First-principles data

Within ωB97M-V//ωB97X-D3(BJ), gaseous CF3Cl (name: chlorotrifluoromethane) is found to have a Cl 3p share of the extra electron's orbital in the much stretched anion of 54 %, a C 2p share of the extra electron's orbital in the much stretched anion of 15 %, a C 2s share of the extra electron's orbital in the much stretched anion of 15 %, a F 2p share of the extra electron's orbital in the much stretched anion of 11 %, a share of the extra electron's orbital in the much stretched anion that lies outside the free atoms' occupied shells of 5 % and a root-mean-square radius of the extra electron's orbital in the much stretched anion of 1.7 Å.